DFT results

DFT-r2SCAN predicts that ruthenium(VI) oxide (RuO$_{3}$) [P6$_{3}$22] has a phonon energy below which half of the resistivity at 77 K lies of 21 meV. DFT-r2SCAN gives SrRu$_{2}$As$_{2}$ [I4/mmm] a phonon energy below which half of the resistivity at 77 K lies of 8.9 meV.